{"formula": "V4Mn5Os", "sg": "Cmmm", "xc": "DFT-r2SCAN", "remark": "doubtful", "mean Os–neighbor distance (8 nearest neighbors) [angstrom]": 2.628}